Compound & System & Method & Remark & E_seg (best site, relative to the matching site in bulk NiAl, negative if bound) [eV] \\
\hline
silicon replacing aluminum at a Σ9 (221)/[1-10] symmetrical tilt grain boundary in NiAl with the CsCl structure & 1.35 solute atoms per nm² & RPBE & not checked against measurements; a lower structure may exist & -0.40 \\